Calculated properties

r2SCAN+rVV10 predicts that CaTiBi3 [Pbcm] has a Ti–Bi nearest-neighbor distance of 2.86 Å, a shortest Bi–Bi bond length of 3.18 Å and a Ca–Bi nearest-neighbor distance of 3.36 Å.
r2SCAN shifted to the HSE06 gap predicts that SrCaCoN2 [C2/m] has a computed onset energy in excess of the band gap E_g of 0.35 eV, a direct-transition absorption onset at α = 10 × 10⁴ cm⁻¹ of 2.58 eV, a coefficient of direct absorption for 589 nm light of 0.63 per μm and a maximum theoretical PV efficiency for a 0.5-micrometer-thick absorber (direct absorption only) of 15.2 %.